DFT results

| crystal | space group | case | functional | result |
|---|---|---|---|---|
| ZrSb | Cmcm | (010) surface, 10.4-Å-thick slab | DFT (PBEsol) | work function 4.50 eV |
| Sr2Sc2O5 | C2/m | (010) surface, 6.2-Å-thick slab | BLYP | ionization energy 3.63 eV |